DFT results

Within MACE-MPA-0 (machine-learned potential), tetragonal Ta$_2$Cr in I4/mmm is found to have a lowest Γ-point phonon frequency excluding acoustic modes (imaginary reported as negative) of 127.9 cm^-1.
Within PET-MAD-S 1.6 (machine-learned potential), orthorhombic Ag$_2$Cu$_7$Al$_3$ in Imm2 is found to have a lowest Γ-point phonon frequency excluding acoustic modes (imaginary reported as negative) of 81.05 cm^-1.
Within PBEsol, tetragonal TaNbPd in P4/nmm is found to have a lowest Γ-point phonon frequency excluding acoustic modes (imaginary reported as negative) of 78.49 cm^-1.
Within PBEsol, rhombohedral MgPbS$_2$ in R$\bar{3}$m is found to have a lowest Γ-point phonon frequency excluding acoustic modes (imaginary reported as negative) of 84.54 cm^-1.
Within PBEsol, orthorhombic Sr$_3$ZnIn in Cmcm is found to have a lowest Γ-point phonon frequency excluding acoustic modes (imaginary reported as negative) of 35.78 cm^-1.
Within MACE-MPA-0+D3(BJ) (machine-learned potential), SnWMoS6 in Cm is found to have a lowest Γ-point phonon frequency excluding acoustic modes (imaginary reported as negative) of 44.35 cm^-1.
Within PET-OMat-S (machine-learned potential), La6IrSn2 in P-62m is found to have a lowest Γ-point phonon frequency excluding acoustic modes (imaginary reported as negative) of 39.13 cm^-1.
orthorhombic Ca$_3$Rh in Pnma was studied in SevenNet-l3i5 (machine-learned potential), where its lowest Γ-point phonon frequency excluding acoustic modes (imaginary reported as negative) equals 33.48 cm^-1.
tetragonal Ca$_4$ZnO$_5$ in I4 was studied in SevenNet-l3i5+D3(BJ) (machine-learned potential), where its lowest Γ-point phonon frequency excluding acoustic modes (imaginary reported as negative) equals 109.4 cm^-1.
trigonal Mn$_2$ZnO$_6$ in P$\bar{3}$1m was studied in r2SCAN, where its lowest Γ-point phonon frequency excluding acoustic modes (imaginary reported as negative) equals 147.7 cm^-1.
Within PBEsol, cubic VCrRuGa in F$\bar{4}$3m (remark: doubtful) is found to have a lowest Γ-point phonon frequency excluding acoustic modes (imaginary reported as negative) of 201.9 cm^-1.
orthorhombic Nb$_2$Co$_3$Cu in Ama2 was studied in MACE-MPA-0 (machine-learned potential), where its lowest Γ-point phonon frequency excluding acoustic modes (imaginary reported as negative) equals 75.94 cm^-1.
tetragonal SrScHfPt$_2$ in I$\bar{4}$m2 was studied in MACE-MPA-0 (machine-learned potential), where its lowest Γ-point phonon frequency excluding acoustic modes (imaginary reported as negative) equals 75.87 cm^-1.
Within MACE-MPA-0 (machine-learned potential), tetragonal YPt$_2$Cu$_2$ in I4/mmm is found to have a lowest Γ-point phonon frequency excluding acoustic modes (imaginary reported as negative) of 70.84 cm^-1.
Within PET-OMat-S (machine-learned potential), rhombohedral CoCu$_5$Sn$_6$ in R$\bar{3}$ is found to have a lowest Γ-point phonon frequency excluding acoustic modes (imaginary reported as negative) of 69.98 cm^-1.
tetragonal Y$_2$Sc$_2$Ge$_2$N in I4/mmm was studied in PBEsol, where its lowest Γ-point phonon frequency excluding acoustic modes (imaginary reported as negative) equals 105.8 cm^-1.
Within PET-OMat-S (machine-learned potential), tetragonal FeCo$_4$Ga$_5$ in P4/mmm is found to have a lowest Γ-point phonon frequency excluding acoustic modes (imaginary reported as negative) of 75.44 cm^-1.
Ti2Pd2GaSb in I-42d was studied in PBEsol, where its lowest Γ-point phonon frequency excluding acoustic modes (imaginary reported as negative) equals 102.8 cm^-1.
Within PBEsol, rhombohedral Pd$_5$Sn in R32 is found to have a lowest Γ-point phonon frequency excluding acoustic modes (imaginary reported as negative) of 74.62 cm^-1.
Within PBEsol, Y3ZnGa2 in P4/mmm is found to have a lowest Γ-point phonon frequency excluding acoustic modes (imaginary reported as negative) of 84.74 cm^-1.
cubic PdAgZn$_2$ in Fm$\bar{3}$m was studied in MACE-MPA-0 (machine-learned potential), where its lowest Γ-point phonon frequency excluding acoustic modes (imaginary reported as negative) equals 104.3 cm^-1.
monoclinic Al$_2$Ge$_2$O$_7$ in P2$_1$/c was studied in MACE-MPA-0 (machine-learned potential), where its lowest Γ-point phonon frequency excluding acoustic modes (imaginary reported as negative) equals 58.36 cm^-1.
Within PBEsol, monoclinic Sc$_5$S$_2$ in C2/c is found to have a lowest Γ-point phonon frequency excluding acoustic modes (imaginary reported as negative) of 85.38 cm^-1.
Within PET-OMat-S (machine-learned potential), orthorhombic BaSr$_2$Ga$_2$Si$_2$ in Immm is found to have a lowest Γ-point phonon frequency excluding acoustic modes (imaginary reported as negative) of 69.09 cm^-1.
Within WC, cubic AuInSb in F$\bar{4}$3m is found to have a lowest Γ-point phonon frequency excluding acoustic modes (imaginary reported as negative) of 97.70 cm^-1.
trigonal ordered Hf$_{0.75}$Ti$_{0.25}$As in P3m1 was studied in PBEsol, where its lowest Γ-point phonon frequency excluding acoustic modes (imaginary reported as negative) equals 81.02 cm^-1.
Within EAM (force field), tetragonal Pd$_4$Au$_3$Al in I4/mmm (remark: doubtful: it relaxed to a cell whose proportions differ from the given one's by over 8%) is found to have a lowest Γ-point phonon frequency excluding acoustic modes (imaginary reported as negative) of 70.06 cm^-1.
Within rVV10, rhombohedral Sr$_2$TeBr$_2$ in R$\bar{3}$m is found to have a lowest Γ-point phonon frequency excluding acoustic modes (imaginary reported as negative) of 55.10 cm^-1.
tetragonal Rh$_5$Pt$_3$ in P4/mmm was studied in PBEsol, where its lowest Γ-point phonon frequency excluding acoustic modes (imaginary reported as negative) equals 61.93 cm^-1.
rhombohedral FePt$_2$Ni$_2$ in R3m was studied in PBEsol, where its lowest Γ-point phonon frequency excluding acoustic modes (imaginary reported as negative) equals 51.69 cm^-1.
monoclinic Y$_3$RhNi in P2$_1$/m was studied in PBEsol, where its lowest Γ-point phonon frequency excluding acoustic modes (imaginary reported as negative) equals 65.17 cm^-1.
Within Stillinger-Weber (force field), CdHg3ZnTe5 in Imm2 is found to have a lowest Γ-point phonon frequency excluding acoustic modes (imaginary reported as negative) of 30.73 cm^-1.